First-principles data

Cd(Ga) in GaO glass (atomic ratio Ga:O = 40:60) was studied in HSE06 (remark: this method missed its lab check; a learned potential made the glass), where its standard deviation over sites of the vertical charge transition level above the VBM, charge 0 to -1 equals 0.24 eV and its standard deviation over sites of the vertical charge transition level above the VBM, charge -1 to 0 equals 0.20 eV.

Within r²SCAN+rVV10, amorphous Si35Ge29Se36 (remark: a learned potential made the glass; this method failed its lab check; its conductivities tend to be low) is found to have a 100 K thermal conductivity by the Allen-Feldman (AF) method of 0.201 W m⁻¹ K⁻¹, a 150 K thermal conductivity by the Allen-Feldman (AF) method of 0.223 W m⁻¹ K⁻¹, a 200 K thermal conductivity by the Allen-Feldman (AF) method of 0.234 W m⁻¹ K⁻¹, a 250 K thermal conductivity by the Allen-Feldman (AF) method of 0.240 W m⁻¹ K⁻¹, a 400 K thermal conductivity by the Allen-Feldman (AF) method of 0.247 W m⁻¹ K⁻¹ and a 500 K thermal conductivity by the Allen-Feldman (AF) method of 0.248 W m⁻¹ K⁻¹.

Ge–As–Se glass (10 at.% Ge, 17 at.% As and 73 at.% Se) was studied in r²SCAN+rVV10 (remark: a learned potential made the glass; this method failed its lab check; its conductivities tend to be low), where its harmonic Allen-Feldman heat conductivity at room temperature equals 0.143 W m⁻¹ K⁻¹ and its thermal diffusivity coefficient at room temperature equals 0.110 mm²/s.

Within r2SCAN, non-crystalline Fe–B–P (81 at.% Fe, 10 at.% B and 9 at.% P) (remark: a learned potential made the glass) is found to have a harmonic specific heat at 100 K of 0.241 J/g·K, a harmonic specific heat at 150 K of 0.337 J/g·K, a harmonic specific heat at 200 K of 0.392 J/g·K, a harmonic specific heat at 250 K of 0.425 J/g·K, a harmonic specific heat at room temperature of 0.446 J/g·K and a harmonic specific heat at 400 K of 0.470 J/g·K.